Simulation summary

Formula, Symmetry, Theory, Result
Zr2Sb, I4/mmm, DFT-r2SCAN, coherence length without defects in r2SCAN 2074 nm; London penetration depth without defects in r2SCAN 63 nm; product of λ and the phonons' mean square energy in r2SCAN 113 meV²; logarithmic mean energy of the phonons that couple in r2SCAN 13.1 meV; depairing current density without defects 1.21 MA/cm²
RhNdGe₃, I4mm, DFT-r2SCAN, coherence length without defects in r2SCAN 1617 nm; London penetration depth without defects in r2SCAN 57 nm; product of λ and the phonons' mean square energy in r2SCAN 118 meV²; logarithmic mean energy of the phonons that couple in r2SCAN 13.8 meV
Hf₃Ge₂, P4/mbm, DFT-r2SCAN, coherence length without defects in r2SCAN 411 nm; London penetration depth without defects in r2SCAN 70 nm; product of λ and the phonons' mean square energy in r2SCAN 144 meV²; logarithmic mean energy of the phonons that couple 14.2 meV
AlPa₃, I4/mmm, DFT-r2SCAN, coherence length without defects in r2SCAN 1626 nm; London penetration depth without defects in r2SCAN 48 nm; product of λ and the phonons' mean square energy 69.6 meV²; logarithmic mean energy of the phonons that couple in r2SCAN 10.6 meV